Calculated properties

| compound | system | method | remark | result |
|---|---|---|---|---|
| S at the coincidence boundary between Ir (111) and hexagonal wurtzite AlN (000-1) terminated by N | 1 solute per 0.77 nm², 4:3 surface unit cell match, twist angle 30°, AlN strain 1% and 1% | DFT-r2SCAN | not checked against measurements; an idealized interface, with no sites tried inside the AlN; the fracture surfaces are metastable | ΔE_seg (free surface) for a solute moving from a bulk Ir substitutional site onto the Ir fracture surface, negative if bound -5.83 eV |
| Ir (fcc) sigma-7 (321)[-111] symmetric tilt grain boundary with Ag solute | solute concentration at the boundary of 1 atom/0.83 nm² | DFT-r2SCAN | not checked against measurements | solute energy at the fracture surface, left in place after cleavage, relative to substitutional solution in bulk Ir (negative = segregates) -1.60 eV |